- orthorhombic AuAg5In2 (space group Pbam, No. 55): GGA-PBEsol DOS near E_F (about ±0.4 eV) 0.285 states/eV per atom
- delta-AuSn, Y_Sn center, 25% Y-doped: mBEEF DOS near E_F (about ±0.4 eV) 0.414 states/eV per atom
- hexagonal ScSe (space group P63/mmc, No. 194): SG4 DOS near E_F (about ±0.4 eV) 0.462 states/eV per atom
- Ag8Sn3 (space group C2/m), Sb substituting for Sn (next to 11 Ag and 1 Sn), 1 in 9: v2-sregTM DOS near E_F (about ±0.4 eV) 0.314 states/eV per atom
- tetragonal ordered HfTa0.5Nb0.5C2 (space group I4/mmm, No. 139): BLYP DOS near E_F (about ±0.4 eV) 0.285 states/eV per atom
- tetragonal Ta2Pd9Zn (space group P4/mmm, No. 123): r²SCAN+SOC DOS near E_F (about ±0.4 eV) 0.392 states/eV per atom
- tetragonal Fe2B (space group I4/mcm, No. 140), Ga_B center, 25% Ga-doped: GGA-PBEsol DOS near E_F (about ±0.4 eV) 0.836 states/eV per atom, spin polarization near E_F -20.51 %, net μ_spin per cell 15.06 Bohr magnetons, largest local magnetic moment (spin contribution) 1.947 Bohr magnetons
- rhombohedral SrRu2IrGa4 (space group R-3m, No. 166), neutral Vac_Sr center, 32-atom simulation cell: GGA-PBEsol DOS near E_F (about ±0.4 eV) 0.558 states/eV per atom
- Ti2RuRhCo2Al2 (space group P-4m2): SCAN+rVV10 DOS near E_F (about ±0.4 eV) 0.258 states/eV per atom, spin polarization near E_F 90.68 %, largest local magnetic moment (spin contribution) 1.009 Bohr magnetons
- rhombohedral Ti4MoC5 (space group R-3m, No. 166), Si_C center (site 1 of 3), substitution level 1/20: BEEF-vdW DOS near E_F (about ±0.4 eV) 0.304 states/eV per atom
- tetragonal Ba2Ag3In4Ga (space group P-4m2, No. 115), neutral Vac_Ba center, 30-atom simulation cell: WC DOS near E_F (about ±0.4 eV) 0.554 states/eV per atom
- hexagonal VB2, Co_V center, 25% Co-doped: DFT-LDA DOS near E_F (about ±0.4 eV) 0.479 states/eV per atom
- rhombohedral Sr3Rh2Cu (space group R-3c, No. 167), neutral Cu_i center, 24-atom simulation cell: GGA-PBEsol DOS near E_F (about ±0.4 eV) 0.597 states/eV per atom
- monoclinic W3GaAl3Ge2 (space group C2, No. 5), In_Al center (next to 3 Ga, 2 Ge and 5 W), substitution level 1/9: rev-vdW-DF2 DOS near E_F (about ±0.4 eV) 0.345 states/eV per atom
- Hf2Nb2VC5 (space group R3m), Ti substituting for V, 1 in 4: r²SCAN DOS near E_F (about ±0.4 eV) 0.317 states/eV per atom
- hexagonal Ba2Au2SnAs (space group P-6m2, No. 187): r²SCAN (remark: doubtful) DOS near E_F (about ±0.4 eV) 0.424 states/eV per atom
- NbTa7Mo (space group Imm2): r²SCAN DOS near E_F (about ±0.4 eV) 1.160 states/eV per atom, ΔE_mix vs. I4/mmm NbMo8 and I4/mmm NbTa8 -40.83 meV atom⁻¹
- Ba6Ag5Ga (space group C2/m), neutral Ag vacancy (site 3 of 3), 24-atom cell: rev-vdW-DF2 DOS near E_F (about ±0.4 eV) 0.790 states/eV per atom
- monoclinic Fe3CoPd2Ni6 (space group Pm, No. 6), neutral Co_Pd center (next to 4 Fe, 6 Ni and 2 Pd), 24-atom simulation cell: HSEsol (remark: doubtful: the cells may be in different spin or electronic states, so their differences needn't come from the stated change) DOS near E_F (about ±0.4 eV) 0.190 states/eV per atom, spin polarization near E_F -0.36 %, net μ_spin per cell 36.16 Bohr magnetons
- Co7Cu (space group Fm-3m), neutral Cu vacancy, 32-atom cell: GGA-PBEsol DOS near E_F (about ±0.4 eV) 1.210 states/eV per atom, spin polarization near E_F -66.70 %, largest local magnetic moment (spin contribution) 1.724 Bohr magnetons
- monoclinic Ba2GaTe4 (space group P21/m, No. 11), neutral H_i center, 28-atom simulation cell: optB88-vdW (remark: doubtful) DOS near E_F (about ±0.4 eV) 0.119 states/eV per atom
- tetragonal Ni8In2Bi (space group P4/mmm, No. 123): HSEsol DOS near E_F (about ±0.4 eV) 0.546 states/eV per atom
- hexagonal Pu2Ir3Rh3B4 (space group P6/mmm, No. 191): v2-sregTM DOS near E_F (about ±0.4 eV) 0.757 states/eV per atom, spin polarization near E_F 66.21 %, largest local magnetic moment (spin contribution) 5.246 Bohr magnetons
- rhombohedral Pd3Tl2Se2 (space group R-3m, No. 166): GGA-PBEsol DOS near E_F (about ±0.4 eV) 0.504 states/eV per atom, G_H 19.54 GPa, Young's modulus (Voigt–Reuss–Hill average) 53.38 GPa, elastic stiffness constant C11 99.55 GPa, elastic stiffness constant C12 65.26 GPa, elastic stiffness constant C13 43.34 GPa